Simulation summary

LaPdBiSb (space group P4/nmm) by DFT-r2SCAN => mass per unit volume 8.87 g cm⁻³, decomposition energy (negative if stable) 14 meV/atom, E_coh per atom 4.15 eV per atom, density of states at the Fermi level 0.62 per eV per atom
zinc-blende ZnO by DFT-r2SCAN => mass per unit volume 5.73 g cm⁻³, decomposition energy (negative if stable) 9 meV/atom, E_coh per atom 3.78 eV per atom; vs expt.: ZnO (P63mc): cohesive energy = 174 kcal/mol; ZnO (zincite, P63mc): density = 5.67 g/cm³
AgZnAs (space group No. 216) by DFT-HSE06 => mass per unit volume 6.96 g cm⁻³
NiFe₂O₄ (space group No. 2) by r2SCAN+U => mass per unit volume 5.33 g cm⁻³, decomposition energy (negative if stable) 39 meV/atom; vs expt.: NiFe2O4 (Fd-3m): density = 5.38 g/cm³ (theoretical (fully dense) density)
Na₃Cu₂OsO₆ (space group No. 12) by DFT-r2SCAN => mass per unit volume 6.20 g cm⁻³, decomposition energy (negative if stable) 37 meV/atom, E_coh per atom 4.30 eV per atom
MgIn₂Se₄ (space group No. 166) by r2SCAN+rVV10 => mass per unit volume 4.98 g cm⁻³, decomposition energy (negative if stable) -13 meV/atom, E_coh per atom 3.46 eV per atom
Y₂Ir₇ (space group No. 166) by DFT-r2SCAN => mass per unit volume 16.14 g cm⁻³, decomposition energy (negative if stable) 36 meV/atom, E_coh per atom 7.00 eV per atom, density of states at the Fermi level 0.80 per eV per atom
tetragonal ZrH₂ by DFT-r2SCAN => mass per unit volume 5.64 g cm⁻³, E_coh per atom 4.09 eV per atom, density of states at the Fermi level 0.18 per eV per atom; vs expt.: density = 5.6 g/cm³ (298 K), cohesive energy = 4.19 eV per atom
Tl₄Hg₃O₄ (space group No. 10) by DFT-r2SCAN => mass per unit volume 9.44 g cm⁻³, E_coh per atom 2.48 eV per atom
CsIO₃ (space group No. 160) by r2SCAN+rVV10 => mass per unit volume 5.18 g cm⁻³, decomposition energy (negative if stable) -89 meV/atom, E_coh per atom 3.25 eV per atom; vs expt.: CsIO3 (monoclinic): density = 4.85 g/cm³
Cs₂PdCl₆ (space group No. 225) by DFT-r2SCAN => mass per unit volume 3.54 g cm⁻³, decomposition energy (negative if stable) -65 meV/atom, E_coh per atom 2.93 eV per atom
MnF3 (space group C2/c) by r2SCAN+U => mass per unit volume 3.66 g cm⁻³; vs expt.: density = 3.701 g/cm³ (monoclinic, VF3 type, powder, 291 K, X-ray diffraction)
Ba₃O₂Cl₂ (space group No. 62) by r2SCAN+rVV10 => mass per unit volume 4.06 g cm⁻³, E_coh per atom 5.00 eV per atom
ScCrSi₂S₆ (space group No. 13) by DFT-PBE => mass per unit volume 2.47 g cm⁻³, decomposition energy (negative if stable) 68 meV/atom, E_coh per atom 4.49 eV per atom
T-YNbO₄ by DFT-PBE => mass per unit volume 5.37 g cm⁻³, E_coh per atom 7.11 eV per atom; vs expt.: density = 5.7 g/cm³ (fergusonite, tetragonal, natural mineral)
Ni3TeO6 (space group Cc) by r2SCAN+U => mass per unit volume 6.01 g cm⁻³
MgIr₅B₄ (space group No. 71) by DFT-r2SCAN => mass per unit volume 14.13 g cm⁻³, E_coh per atom 6.52 eV per atom, density of states at the Fermi level 0.17 per eV per atom
C₂NS₂Cl₃ (space group No. 2) by r2SCAN+D4 => mass per unit volume 2.16 g cm⁻³, decomposition energy (negative if stable) 151 meV/atom
ReMn₃H₆ (space group No. 166) by r2SCAN+rVV10 => mass per unit volume 7.39 g cm⁻³, E_coh per atom 3.17 eV per atom
Na₄Fe₅O₁₀ (space group No. 2) by r2SCAN+U => mass per unit volume 4.18 g cm⁻³, decomposition energy (negative if stable) 31 meV/atom
W2ReN3 (space group P4/mmm) by DFT-r2SCAN => mass per unit volume 14.60 g cm⁻³, decomposition energy (negative if stable) 109 meV/atom, E_coh per atom 6.67 eV per atom, density of states at the Fermi level 0.29 per eV per atom
Ni₃Hg₂S₂ (space group No. 166) by DFT-r2SCAN => mass per unit volume 9.17 g cm⁻³, decomposition energy (negative if stable) 17 meV/atom, E_coh per atom 3.26 eV per atom, density of states at the Fermi level 0.43 per eV per atom
Co₃O₅(OH) (space group No. 31) by DFT-r2SCAN => mass per unit volume 5.86 g cm⁻³, decomposition energy (negative if stable) 7 meV/atom, E_coh per atom 4.51 eV per atom
Hg₃AlBr₄ (space group No. 2) by r2SCAN+D4 => mass per unit volume 6.17 g cm⁻³, decomposition energy (negative if stable) 16 meV/atom
Li₅AuO₄ (space group No. 12) by DFT-PBE => mass per unit volume 4.67 g cm⁻³, decomposition energy (negative if stable) -16 meV/atom, E_coh per atom 3.90 eV per atom
CaFeN (space group P42/mmc) by DFT-r2SCAN => mass per unit volume 3.90 g cm⁻³
Sc₂NiIr₅B (space group No. 107) by DFT-r2SCAN => mass per unit volume 14.82 g cm⁻³, E_coh per atom 6.83 eV per atom, density of states at the Fermi level 0.46 per eV per atom
CaYNi₄ (space group No. 216) by DFT-r2SCAN => mass per unit volume 6.71 g cm⁻³, decomposition energy (negative if stable) 22 meV/atom, E_coh per atom 4.38 eV per atom, density of states at the Fermi level 0.96 per eV per atom
CoSeI (space group No. 59) by r2SCAN+rVV10 => mass per unit volume 6.12 g cm⁻³, decomposition energy (negative if stable) 62 meV/atom, E_coh per atom 3.29 eV per atom, density of states at the Fermi level 0.27 per eV per atom
CoF₂ (space group No. 136) by r2SCAN+U => mass per unit volume 4.58 g cm⁻³, decomposition energy (negative if stable) -367 meV/atom; vs expt.: density = 4.46 g/cm³ (tetragonal)
Sr3Sn5 (space group Cmcm) by DFT-PBE => mass per unit volume 5.54 g cm⁻³, decomposition energy (negative if stable) -22 meV/atom, E_coh per atom 3.15 eV per atom, density of states at the Fermi level 0.44 per eV per atom
Sr₂VTcO₆ (space group No. 87) by r2SCAN+U => mass per unit volume 5.85 g cm⁻³, decomposition energy (negative if stable) 15 meV/atom